First-principles data

HSE06 on r²SCAN geometries predicts that the recoil ejection of F from the surface of OH/H-terminated Si(100)-(2×1) (one of each per dimer, all OH on the same side of the row) after replacement of 1.7 OH per nm² by F (F bonded to 1 surface Si atom and 0.66 Å lower than the highest atom, initial velocity along the outward normal, 1.18 nm² supercell, T = 0 K) (remark: the same calculation in r2SCAN missed its lab check on differences between elements' cohesive energies) has an unrelaxed removal energy of neutral F (all atoms fixed) of 5.69 eV.